First-principles data

AlB2-type ZrB2 [P6/mmm] | r2SCAN | net spin moment 0.00 μ_B/atom
Ga2Mn4NbC3 [R-3m, #166] | r2SCAN | net spin moment 0.07 μ_B/atom
SnFeW2 [Pmmm, #47] | r2SCAN (remark: the magnetic order is undecided) | net spin moment 0.68 μ_B/atom
MoPdAg2 [P-1] | r2SCAN | net spin moment 0.00 μ_B/atom
GeRu2O6 [P42/mnm, #136] | r2SCAN | net spin moment 0.00 μ_B/atom
MnLi12O7 [Pnma, #62] | r2SCAN+U | net spin moment 0.00 μ_B/atom
V5Mg3O8 [P42/mmc, #131] | r2SCAN+U | net spin moment 0.00 μ_B/atom
ZrNbO4 [C2/m] | HSE06 | net spin moment 0.00 μ_B/atom
VSi2B2O8 [P-3, #147] | r2SCAN+U | net spin moment 0.00 μ_B/atom
Be3P2 [I41/amd, #141] | r2SCAN | net spin moment 0.00 μ_B/atom
V3Se5 [C2/m, #12] | r2SCAN+rVV10 | net spin moment 0.62 μ_B/atom
CoHf4C2 [Cmcm, #63] | r2SCAN | net spin moment 0.00 μ_B/atom
Pd3FeSb2 [P-6m2, #187] | r2SCAN | net spin moment 0.00 μ_B/atom
Al2FeZr6 [P-62m, #189] | r2SCAN | net spin moment 0.00 μ_B/atom
MoZnO4 [P63mc, #186] | r2SCAN | net spin moment 0.00 μ_B/atom
Pd13Co2Ti5 [P4/mmm, #123] | r2SCAN (remark: the magnetic order is undecided) | net spin moment 0.00 μ_B/atom
LaMgSi2 [Cmcm] | r2SCAN | net spin moment 0.00 μ_B/atom
WBe3N4 [I-42m, #121] | r2SCAN | net spin moment 0.00 μ_B/atom
Ti2Mn3Fe [P63/mmc] | r2SCAN | net spin moment 0.00 μ_B/atom
Ba5CAs2 [P-1, #2] | r2SCAN (remark: the magnetic order is undecided) | net spin moment 0.00 μ_B/atom
Tl2Sb2SeS3 [P-1, #2] | r2SCAN | net spin moment 0.00 μ_B/atom
MnSrO2 [Pnma, #62] | r2SCAN+U | net spin moment 0.00 μ_B/atom
Sn2ZnV2 [Pcc2, #27] | r2SCAN | net spin moment 0.00 μ_B/atom
SnTi3Ho [I4/mmm, #139] | r2SCAN (remark: 4f moments left out; the magnetic order is undecided) | net spin moment 0.26 μ_B/atom